Simulation summary

compound  symmetry  case  method  remark  result  experiment
HfVTiO₆  P3m1  pressure: 10 GPa  PBEsol+U  -  density of states within about 0.2 eV of the Fermi level 0.241 states/eV per atom; spin polarisation near the Fermi level 99.99 %; largest spin moment on one atom 1.094 μB  -
Pb2CGe  P-4m2  -  rev-vdW-DF2  -  density of states within about 0.2 eV of the Fermi level 0.364 states/eV per atom; mean Fermi velocity 4.137 10⁵ m/s  -
Fe₄Co  Fmmm  -  LDA  -  density of states within about 0.2 eV of the Fermi level 1.101 states/eV per atom; spin polarisation near the Fermi level 3.04 %; largest spin moment on one atom 2.338 μB  -
HfPtTe4  P2/m  -  rev-vdW-DF2  -  density of states within about 0.2 eV of the Fermi level 0.394 states/eV per atom  -
simple cubic elemental bismuth  -  -  r2SCAN  -  density of states within about 0.2 eV of the Fermi level 0.536 states/eV per atom; mean Fermi velocity 17.59 10⁵ m/s; shear modulus (Hill average) 19.46 GPa; Young's modulus (Hill average) 51.74 GPa; elastic constant C11 129.5 GPa; elastic constant C12 11.16 GPa  Bi (R-3m): shear modulus 12 GPa, Young's modulus 31.7 GPa (298 K)
Ta₄VN₅  P6̄m2  (0001) in-plane biaxial strain of -1.6%  WC  -  density of states within about 0.2 eV of the Fermi level 0.058 states/eV per atom  -
beta-dimolybdenum nitride  -  (001) in-plane biaxial strain of +2.4%  PBE  -  density of states within about 0.2 eV of the Fermi level 0.673 states/eV per atom  -
Ca₂Fe₂OS₂F₂  I4/mmm  -  rSCAN  -  density of states within about 0.2 eV of the Fermi level 0.273 states/eV per atom; spin polarisation near the Fermi level -51.03 %; largest spin moment on one atom 3.478 μB  -
ordered HfW₀.₅Mo₀.₅N₂  C2/m  pressure: 3 GPa  PBE  -  density of states within about 0.2 eV of the Fermi level 0.247 states/eV per atom  -
Hf2ZrWC4  C2/m  -1% biaxial strain in the (100) plane  r2SCAN  -  density of states within about 0.2 eV of the Fermi level 0.277 states/eV per atom; energy relative to the unstrained cell 4.479 meV/atom; mean in-plane stress, positive in tension -6.051 GPa  -
B1 neodymium monosulfide  -  +2.4% uniaxial deformation along [001], cell otherwise fixed  PBE  -  density of states within about 0.2 eV of the Fermi level 1.878 states/eV per atom; mean Fermi velocity 1.267 10⁵ m/s; spin polarisation near the Fermi level 85.04 %; largest spin moment on one atom 3.383 μB; energy relative to the unstrained cell 6.872 meV/atom; uniaxial stress, positive in tension 3.431 GPa  -
NbSbBr  P6̄m2  (0001) in-plane biaxial strain of -0.5%  LDA  -  density of states within about 0.2 eV of the Fermi level 0.690 states/eV per atom  -
ordered Sn₂.₅Ge₁.₅C  I4̄m2  -  PBEsol  -  density of states within about 0.2 eV of the Fermi level 0.121 states/eV per atom  -
Janus PtSSe  P3m1  -  LDA  doubtful  density of states within about 0.2 eV of the Fermi level 0.176 states/eV per atom  -
CaF2-type platinum dialuminide  -  (001) in-plane biaxial strain of +1%  LDA  -  density of states within about 0.2 eV of the Fermi level 0.396 states/eV per atom; mean Fermi velocity 9.823 10⁵ m/s  -
AgInTcCl₆  R3  -  r2SCAN+SOC  -  density of states within about 0.2 eV of the Fermi level 0.811 states/eV per atom  -